Computed values

1. MoP₂ [Cmc2₁], Ti atom occupying a Mo lattice site, site fraction 1/12: OFR2 average DOS within approximately ±0.4 eV of the Fermi level 0.231 states/eV per atom
2. Ga₅N₃P₂ [R3m], Eu atom occupying a Ga lattice site (site 3 of 5), site fraction 1/15: r²SCAN (remark: doubtful: this method may have relaxed the cell to another structure than the given one) average DOS within approximately ±0.4 eV of the Fermi level 0.168 states/eV per atom, spin polarisation in the vicinity of the Fermi level 54.39 %
3. AuAg₅ [Pm]: vdW-DF average DOS within approximately ±0.4 eV of the Fermi level 0.274 states/eV per atom
4. beta-MoGe2 [I4/mmm], Pb substituting for Ge, 1 in 18: HSE (remark: doubtful: the average over energy may be far from the value at the Fermi level itself, and can even change the other way) average DOS within approximately ±0.4 eV of the Fermi level 0.122 states/eV per atom
5. Pd₈AuSn₂ [Immm]: HSE average DOS within approximately ±0.4 eV of the Fermi level 0.285 states/eV per atom
6. Ca₆YSe₈ [I4/mmm], Hf atom occupying a Ca lattice site, site fraction 1/12: HSE average DOS within approximately ±0.4 eV of the Fermi level 0.000 states/eV per atom
7. NbTi₅O₁₂ [C2/m], neutral Ti monovacancy (site 3 of 3), 36-atom simulation cell: HISS average DOS within approximately ±0.4 eV of the Fermi level 0.240 states/eV per atom
8. Ag₃Cu₂ [R3̄m]: AM05 average DOS within approximately ±0.4 eV of the Fermi level 0.288 states/eV per atom
9. Al₂PAs [R3̄m], neutral As antisite on the Al site (next to 6 As), 32-atom simulation cell: rMS-RPBEl average DOS within approximately ±0.4 eV of the Fermi level 0.277 states/eV per atom
10. Mo₃Cu₄Al₄ [Cm], neutral Al monovacancy (site 1 of 4), 33-atom simulation cell: HSE average DOS within approximately ±0.4 eV of the Fermi level 0.374 states/eV per atom
11. Ta₃W₃C₂N₄ [P3m1], neutral Ta monovacancy (site 1 of 3), 48-atom simulation cell: HSE average DOS within approximately ±0.4 eV of the Fermi level 0.162 states/eV per atom
12. MgAg6Al [P4/mmm]: GGA-PBEsol average DOS within approximately ±0.4 eV of the Fermi level 0.281 states/eV per atom